| crystal | theory | As-C bond distance to the departing ligand in the reactant complex [Å] | Wiberg-Mayer bond order to the leaving group (total) | relaxed force constant of the breaking bond [N/m] | net Bader charge on the leaving group in the reactant [e] | electronic dissociation energy with fragments kept at their geometries in the reactant [kJ mol⁻¹] |
|---|---|---|---|---|---|---|
| gas-phase reaction As(nPr)Cl2 → AsCl2 + nPr | PBE0-D3(BJ) | 1.960 | 0.96 | 229 | -0.19 | 292 |
| gas-phase reaction As(iPr)Cl2 → AsCl2 + iPr | PBE0-D3(BJ) | 1.977 | 0.92 | 211 | -0.17 | 278 |